* B on Si's site with added H near the interface of SiO2 on Si0.75Ge0.25(001) strained to Si, 3.5 Å from interface 1 on the Si0.75Ge0.25 side: r2SCAN (remark: one site in one model; not checked against measurements) binding energy (positive if bound) relative to interstitial H 8.3 Å into the Si0.75Ge0.25 (Fermi level at the VBM of Si0.75Ge0.25) 0.94 eV, binding energy (positive if bound) relative to interstitial H 8.3 Å into the Si0.75Ge0.25 (Fermi level at mid-gap of Si0.75Ge0.25) 0.86 eV, binding energy (positive if bound) relative to interstitial H 8.3 Å into the Si0.75Ge0.25 (Fermi level at the CBM of Si0.75Ge0.25) 0.30 eV